DFT results

Crystal	System	Theory	Remark	Activation enthalpy at 298 K (from separated reactants, singlet path) [kJ/mol]
the gas-phase ligand exchange Pt(acac)2 + AlI3 → Pt(acac)I + Al(acac)I2	acac: acetylacetonate	r²SCAN-D4//ωB97X-D3(BJ)	not checked against measurements; a far lower saddle may exist	7.1